DFT results

## 8H-SiC [P63mc], interstitial C, in the growth that favours it most
r²SCAN with HSE06 band edges results
formation energy at the VBM for charge state +2: 3.64 eV
formation energy at the VBM for charge state +1: 4.71 eV
formation energy at the VBM for charge state -1: 9.09 eV
formation energy at the VBM for charge state -2: 12.17 eV

## stibnite Sb2S3 [Pnma], Sb on S's site, site 4c at 0.38 0.25 0.56, in the growth that favours it most
r²SCAN+rVV10 with HSE06 band edges results
formation energy at the VBM for charge state +3: -1.42 eV
formation energy at the VBM for charge state +2: -0.23 eV
formation energy at the VBM for charge state +1: -0.06 eV
formation energy at the VBM for charge state 0: 1.15 eV
formation energy at the VBM for charge state -1: 1.99 eV

## Pb2ZrTiO6 [R3m], S incorporated on the O sublattice (SO), site 9b at 0.17 0.83 0.29, in the growth that favours it most
r²SCAN with HSE06 band edges results
remark: further charges may be stable
formation energy at the VBM for charge state +4: -1.83 eV
formation energy at the VBM for charge state +3: -0.50 eV
formation energy at the VBM for charge state +2: 0.26 eV
formation energy at the VBM for charge state +1: 1.57 eV
formation energy at the VBM for charge state 0: 2.36 eV

## Zn2MoO4(TeO3) [P2_1], Te vacancy (VTe), in the growth that favours it most
r²SCAN with HSE06 band edges results
remark: further charges may be stable
formation energy at the VBM for charge state +2: 2.77 eV
formation energy at the VBM for charge state +1: 3.12 eV
formation energy at the VBM for charge state 0: 4.81 eV
formation energy at the VBM for charge state -1: 7.45 eV
formation energy at the VBM for charge state -2: 10.10 eV
formation energy at the VBM for charge state -3: 13.46 eV

## diopside (CaMgSi2O6), interstitial H (H_i), in the growth that favours it most
r²SCAN with HSE06 band edges results
formation energy at the VBM for charge state +1: -2.03 eV
formation energy at the VBM for charge state 0: 3.59 eV
formation energy at the VBM for charge state -1: 7.43 eV

## CdZn4Se5 [R3m], Zn vacancy, site 3a at 0 0 0.4, in the growth that favours it most
r²SCAN with HSE06 band edges results
remark: further charges may be stable
formation energy at the VBM for charge state +2: 2.07 eV
formation energy at the VBM for charge state -1: 2.07 eV
formation energy at the VBM for charge state -2: 2.82 eV

## CuNbS3 [Pnma], Eu incorporated on the Cu sublattice (EuCu), in the growth that favours it most
r²SCAN with HSE06 band edges results
remark: further charges may be stable
formation energy at the VBM for charge state +1: 0.06 eV

## BaSi7N10 [Pc], S on N's site, site 2a at 0.22 0.16 0.34, in the growth that favours it most
r²SCAN with HSE06 band edges results
remark: further charges may be stable
formation energy at the VBM for charge state +1: -0.21 eV
formation energy at the VBM for charge state 0: 3.83 eV
formation energy at the VBM for charge state -1: 8.09 eV